a-InGaO (In:Ga = 1:5), O atom (neighbours Ga at 1.83 Å (which has 3 O), Ga at 1.90 Å (4 O), In at 2.15 Å (5 O); 3.0 Å from the defect) at an O vacancy holding one H (charge +1; as H on metal; the missing O was bonded to 3 Ga; nearest metals Ga at 1.9 Å, Ga at 2.2 Å, Ga at 2.5 Å, Ga at 3.4 Å and Ga at 3.4 Å) by HSE06 on r2SCAN geometries (remark: such values missed their lab check; a learned potential made the glass; includes a lasting rearrangement of the glass) → nuclear quadrupole coupling constant C_Q of ¹⁷O 4.50 MHz, EFG asymmetry parameter η 0.69
am-InGaZnO$_{4}$, O atom (bonded to 2 In and 1 Ga; 3.51 Å from the defect) at an O vacancy with one H 2.1 Å away (charge -1; as H on metal; the missing O was bonded to 1 Ga and 2 Zn; the metals nearest to the vacant site are Zn at 1.4 Å, Ga at 1.6 Å, Zn at 2.8 Å, Zn at 3.4 Å and Zn at 3.6 Å) by DFT-r2SCAN (remark: such values missed their lab check; a learned potential made the glass; metals trap two of the electrons, and in HSE06 such forms are almost never as stable as charge +1) → nuclear quadrupole coupling constant C_Q of ¹⁷O 5.39 MHz, EFG asymmetry parameter η 0.22
a-InZnO (In:Zn = 2:1), O atom (bonded to 4 In at 2.08 to 2.31 Å), melt-quench model no. 8, without defects by LAK on r2SCAN geometries (remark: such values missed their lab check; a learned potential made the glass) → nuclear quadrupole coupling constant C_Q of ¹⁷O -2.71 MHz
a-InZnO (In:Zn = 1:1), O atom (bonded to 2 In and 2 Zn; 3.45 Å from the defect) at an O vacancy (charge +2; the missing O was bonded to 4 In; nearest metals In at 2.3 Å, In at 2.5 Å, In at 2.7 Å, In at 2.8 Å and Zn at 3.1 Å) by HSE06 on r2SCAN geometries (remark: such values missed their lab check; a learned potential made the glass; includes a lasting rearrangement of the glass) → nuclear quadrupole coupling constant C_Q of ¹⁷O 2.17 MHz